Crystal; Symmetry; Theory; avg. distance from Rb to its 9 NNs [Å]
orthorhombic ordered Cs1.5Rb0.5CaH4; #38; HSE06; 3.186